Simulation summary

RuNbO4 (Cmmm), (100) surface, 13.0 Å film by DFT (PBEsol) -> mean distance to the nearest neighbour 1.942 Å, distance between the film's outermost nuclei 12.30 Å, shortest distance between two atoms 1.818 Å
NbTi (110) surface (No. 141), 9.1 Å thick film by DFT (PBEsol) -> mean distance to the nearest neighbour 2.681 Å, distance between the film's outermost nuclei 6.691 Å, shortest distance between two atoms 2.672 Å
YSc2In2N5 (Immm), (010) surface, 9.3 Å film by DFT (PBEsol) -> mean distance to the nearest neighbour 2.253 Å, distance between the film's outermost nuclei 7.100 Å, shortest distance between two atoms 2.163 Å
ordered Hf₀.₅Ti₀.₅C (101̄0) surface (No. 166), 4.6 Å thick film by DFT (PBEsol) -> mean distance to the nearest neighbour 2.072 Å, distance between the film's outermost nuclei 3.724 Å, shortest distance between two atoms 2.006 Å